Simulation summary

[r2SCAN molecular dynamics] H-passivated Si(111) (one H per top-layer Si) after substitution of Cl for H at 7.8 nm⁻², recoil ejection of SiCl from the surface, kick along the outward normal to the group SiCl as a whole, which has 3 Si-Si bonds to the surface and whose Si lies 2.06 Å below the highest atom, 1.15 nm² cell at 0 K, one trajectory after a recoil of 8.435 eV: upward displacement of the SiCl after 10.16 fs = 0.51 Å, upward displacement of the SiCl after 21.43 fs = 1.01 Å, upward displacement of the SiCl after 36.61 fs = 1.55 Å, upward displacement of the SiCl after 53.55 fs = 2.02 Å, upward displacement of the SiCl after 78.44 fs = 2.55 Å, upward displacement of the SiCl after 106.33 fs = 3.02 Å